According to r2SCAN+rVV10, Sb substituting for Sn in PdAu6Sn (space group P-6m2) (1 in 6) has a substitution energy E_sub of 0.5 eV.

At the DFT-PBEsol level, CoPt (space group I41/amd) shows a lowest optical phonon frequency at Γ (imaginary shown as negative) of 137.9 cm-1.

According to DFT-r2SCAN, the (100) face of Zn3Se2Te (space group I-4m2, No. 119) (6.1 Å thick) has a calculated VBM–CBM gap of 2.1 eV.

According to revM06, a neutral Al antisite on the Te site (site 2 of 2) in SrAl2Te4 (space group Cccm, No. 66) (28-atom supercell) (remark: doubtful) has a calculated largest Eg near the Fermi energy of 1.879 eV.

According to DFT-r2SCAN, a neutral C monovacancy (site 3 of 3) in HfTi5C3N3 (space group P4mm, No. 99) (48 atoms per supercell, pure elements as reference) has an energy of formation of 1.3 eV.

According to DFT-HSE06, the (100) face of Zn2Ge3O8 (space group C2/m, No. 12) (14.4 Å thick) has an IP of 7.4 eV.

According to HSEsol+SOC, the (010) face of Pb2Cd2S3Te (space group Cm, No. 8) (6.1 Å thick) (remark: doubtful: it includes the strain energy of another functional's geometry) has an E_surf of 0.3 J/m2.

At the DFT-PBEsol level, the (11-20) face of Ir3Zn (space group P-6m2, No. 187) (8.2 Å thick) shows a mean density of states in a window of roughly ±0.2 eV centred on EF of 1.088 states/eV per atom.